{"formula": "triclinic Na₁₃Nb₄O₁₇", "sg": "No. 2", "xc": "DFT-HSE06", "calculated least direct gap [eV]": 2.91}
{"formula": "AgCl", "sg": "P63/mmc", "xc": "DFT-HSE06", "calculated least direct gap [eV]": 2.87, "calculated band gap with spin-orbit coupling [eV]": 2.75, "expt.": "AgCl (Fm-3m): smallest direct gap = 5.15 eV (single crystal, direct transition at zone centre), band gap = 3.25 eV (0 K, indirect)"}